Simulation summary

## W3Mo5 in Pmm2
DFT (r2SCAN) results
magnetic moment: 0.00 μB per atom

## In15RhMo8O48 in Cmm2
r2SCANh results
magnetic moment: 0.00 μB per atom